1. amorphous InGaZnO_x (In/Ga/Zn molar ratio 5/1/6), Zn atom (neighbours O at 1.94, 1.95, 1.97 and 2.23 Å; nearest metal Zn at 3.03 Å; 2.9 Å from the defect) at interstitial H (charge +1; as a hydroxyl; nearest metals Zn at 2.6 Å, Zn at 2.6 Å, In at 2.6 Å, Zn at 2.8 Å and Zn at 2.8 Å): HSE06 on r2SCAN geometries (remark: such values missed their lab check; a learned potential made the glass; includes a lasting rearrangement of the glass) zinc-67 quadrupolar coupling C_Q 25.9 MHz, quadrupolar asymmetry 0.17
2. tetragonal (P42/nmc) Hf0.5Zr0.5O2 with Mg on 6.25% of the cation sites and compensating vacancies on 3.12% of the O sites, clamped to the polar phase's (001) plane at 0% biaxial strain, in its own lowest orientation, one quasi-random Hf15Zr15Mg2O62 cell: r2SCAN+rVV10 (remark: the tetragonal cell is distorted, and is tetragonal only on average) Mg effective coordination number 4.9, mean bond length of magnesium atoms 2.048 Å, Hf effective coordination number 6.4, mean bond length of hafnium atoms 2.124 Å, Zr effective coordination number 6.8, mean bond length of zirconium atoms 2.158 Å